crystal & symmetry & case & functional & remark & result \\
\hline
Ge1 Mg1 N2 & #160 & - & r²SCAN & - & average volume per atom 12 Å^3/atom \\
Mo3 S6 Se2 W1 & #8 & - & GLLB-SC & doubtful & electron effective mass m* 0.62 m_0 \\
Heusler MnRu₂Si & - & - & GGA-PBE & - & DOS within ~0.2 eV of E_F 0.594 states/eV per atom; average v_F 2.935 10⁵ m/s; spin polarisation near the Fermi level 95.23 %; maximum local spin moment 2.891 Bohr magnetons \\
Hg5SeTe4 & I4/mmm & on the lattice of Pb5SeTe4 & revTPSS & - & DOS within ~0.2 eV of E_F 0.753 states/eV per atom \\